Simulation summary

formula & space group & case & theory & calculated electronic band gap [eV] \\
\hline
tetragonal BaLaGaO$_{4}$ & I4mm & (100) facet, 7.9 Å thin film & PBE0@PBE & 4.30 \\